Within PBEsol on HSE06 geometries, C on Si's site (charge 0; 0.9 Å into the 4H-SiC from the interface; nearest its centre are C at 0.0 Å, O at 1.4 Å and N at 1.5 Å) in a stack of nitrided SiO2 on 4H-SiC(11-20) (remark: atoms' shifts narrowly missed their lab check; one small model of the interface) is found to have a defect-induced Si 2p BE shift without final-state effects (one atom 2.8 Å from the defect center, maximum signed value of the 3 site types there) of 0.16 eV, a defect-induced initial-state Si 2p binding-energy shift averaged over 4 atoms 2.9 Å from the defect center (lower-valued of 2 site types at that distance) of 0.04 eV, a defect-induced initial-state Si 2p binding-energy shift for one atom 2.9 Å from the defect center (higher-valued of 2 site types at that distance) of 0.09 eV, an initial-state shift in the 1s binding energy of one oxygen atom caused by the defect centered 3.1 Å away of -0.02 eV, an initial-state shift in the 1s binding energy of one nitrogen atom caused by the defect centered 3.2 Å away of -0.02 eV and a defect-induced ΔEB(C 1s) (initial state, averaged over 2 atoms 3.4 Å from the defect center) of -0.04 eV.
Within PBEsol on HSE06 geometries, a Si vacancy (charge -2; 8.6 Å into the Si from the interface; nearest its centre are Si at 1.1 Å, Si at 2.1 Å and Si at 2.1 Å) in a stack of SiO2 on Si(110) (remark: atoms' shifts narrowly missed their lab check; one small model of the interface) is found to have a defect-induced initial-state Si 2p binding-energy shift averaged over 2 atoms 3.6 Å from the defect center (lower-valued of 2 site types at that distance) of -0.36 eV, a defect-induced initial-state Si 2p binding-energy shift for one atom 3.6 Å from the defect center (higher-valued of 2 site types at that distance) of -0.31 eV, a defect-induced ΔEB(Si 2p) (initial state, averaged over 2 atoms 3.8 Å from the defect center) of -0.59 eV, a defect-induced ΔEB(Si 2p) (initial state, averaged over 4 atoms 3.9 Å from the defect center) of -0.61 eV and an initial-state shift in the 2p binding energy of one silicon atom caused by the defect centered 4.4 Å away of -0.44 eV.